DFT results

| crystal | space group | case | method | remark | result |
|---|---|---|---|---|---|
| AgSn4 | Ccce | - | r2SCAN | without LO-TO splitting | maximum zone-center phonon frequency (no LO-TO splitting) 136 cm⁻¹ |
| Al₅IrHf₂ | C2/m | - | optB88-vdW | doubtful: it includes the strain energy of another functional's geometry | heat of formation -0.4 eV/atom |
| NaFe2BiO6 | R3 | spins alternating (0001) planes | PBEsol | - | maximum site-projected spin moment 3.299 Bohr magnetons; energy relative to the ferromagnetically initialized state 114.6 meV per Fe atom |
| Mo₃Nb₂Se₁₀ | Cm | at 2 GPa | r2SCAN+D3(BJ) | doubtful: the average over energy may be far from the value at the Fermi level itself, and can even change the other way | near-Fermi-level density of states (DOS, window half-width ≈ 0.4 eV) 0.269 states/eV per atom |
| Pt₁₂CuMnTa₂ | I4/mmm | - | PBEsol | - | net magnetization 0.3 μ_B/atom |
| C₃FN | P2₁/m | at 3 GPa | r2SCAN+D3(BJ) | - | cell volume per atom 12 Å³/atom |
| CdRuNi2C | P4/mmm | +4.5% uniaxial strain along [100], other dimensions held | HSE06 | - | calculated E_gap 0.0 eV |
| AlAu₅ | Pmmn | - | r2SCAN | - | heat of formation -0.2 eV/atom |
| Zn₄Ag₃CuLi | Imm2 | +0.5% biaxial strain in the (010) plane | GAM | - | near-Fermi-level density of states (DOS, window half-width ≈ 0.2 eV) 0.278 states/eV per atom; ΔE vs. the undeformed cell 0.240 meV per atom; half-trace of the in-plane stress tensor (compression negative) 0.773 GPa |
| V₂Si₅C₇ | R3m | - | PBEsol+DMFT | - | maximum long-time d-shell magnetic moment in the paramagnetic phase 0.312 Bohr magnetons; max. d-shell μ_inst 1.714 Bohr magnetons; ratio of the quasiparticle effective mass to the band mass 1.231 |
| TiNiCu4Al2 | Pmmm | -2% biaxial strain in the (010) plane | r2SCAN | - | longest Cu–neighbour distance in the first coordination sphere 2.835 Å |
| RbBiCl6 | R-3m | - | PET-OMat-S (machine-learned potential) | without LO-TO splitting | maximum zone-center phonon frequency (no LO-TO splitting) 274 cm⁻¹ |